First-principles data

formula & case & method & remark & result \\
\hline
O interstitial at the coincidence-site-lattice interface between Al$_{3}$Sc(111) and Ta-terminated TaN(0001) with the WC structure & solute coverage 1 atom per 0.87 nm², 1:4 coincidence cell, 0° rotation, TaN strained -1.6% and -1.6% & r2SCAN & not checked against measurements; an idealized interface, with no sites tried inside the TaN; the host has moments that may be an artifact; the conductor would break within itself first & energy to move a solute from an interstitial site in bulk Al$_{3}$Sc to the Al$_{3}$Sc fracture surface (negative if bound) -1.68 eV \\
interstitial F at the coincidence interface of Al3Sc(111) with two sheets of graphene & a single solute atom per 0.87 nm², 3:16 in-plane cell ratio, misoriented by 30°, graphene strained 1.8%/1.8% & r2SCAN+rVV10 & not checked against measurements; an idealized interface, with no sites tried inside the graphene & energy to move a solute from an interstitial site in bulk Al$_{3}$Sc to the Al$_{3}$Sc fracture surface (negative if bound) -2.52 eV \\
interstitial N at the coincidence interface of Al3Sc(111) with Si-terminated 3C-SiC(111) & solute coverage 1 atom per 1.16 nm², 4:13 coincidence cell, 13.9° rotation, SiC strained 4.1% and 4.1% & r2SCAN & not checked against measurements; an idealized interface, with no sites tried inside the SiC; the conductor would break within itself first; includes a transfer of charge that parted faces wouldn't have & free-surface segregation energy from an interstitial site in bulk Al$_{3}$Sc (negative if bound), solute on the SiC fracture surface -0.28 eV \\
B (interstitial) at the (111) Al$_{3}$Sc // (0001) Ti coincidence interface & one solute per 0.87 nm² of interface, lattice-matched at 1:4 surface cells with a 0° twist, mismatch strain of -1.6% and -1.6% taken up by Ti & r2SCAN & not checked against measurements; an idealized interface, with no sites tried inside the Ti; a lower, rearranged form isn't counted; the conductor would break within itself first & free-surface segregation energy from an interstitial site in bulk Al3Sc (negative if bound) (solute on the Ti fracture surface) -1.84 eV \\